Calculated properties

| Compound | Symmetry | System | Method | Remark | Result |
|---|---|---|---|---|---|
| Al2PAs | P-3m1 | - | r2SCAN | - | volume 17.0 Å³/atom |
| Cs2SrZn2S4 | C2/m | - | MVS | doubtful | hole mass (harmonic mean over directions) 1.009 m_e |
| SrGeV2O8 | P-3 | - | r2SCAN | - | volume 13.6 Å³/atom |
| Nb5CN4 | R-3m | - | PET-OMat-S (machine-learned potential) | - | elastic constant C44 140.3 GPa; Poisson's ratio (Hill average) 0.333; longitudinal speed of sound in a polycrystal 7.222 km/s; transverse speed of sound in a polycrystal 3.613 km/s; elastic Debye temperature 539.8 K |
| In3Np | Pm-3m | - | PBEsol | - | bulk modulus 74 GPa |
| DyIBr | P21/m | - | rVV10 | - | net moment 1.42 μB/atom |
| Zn2TlKAs2 | P-3m1 | - | r2SCAN-L | - | hole mass (harmonic mean over directions) 0.126 m_e |
| GaInSc2O6 | R-3 | ordered, space group R-3, 33% unlike pairs | r2SCAN | - | volume 12.4 Å³/atom |